We ran RPBE on rescaled r2SCAN geometries on S bound to the Ir vacancy in IrO2 (iridium oxide) (P42/mnm) (remark: not checked against measurements) and found that its log10 of the vacancies per host atom needed to trap half of the S (100 °C) is -55.8, its log10 of the vacancies per host atom needed to trap half of the S (400 °C) is -31.3 and its log10 of the vacancies per host atom needed to trap half of the S (800 °C) is -19.9.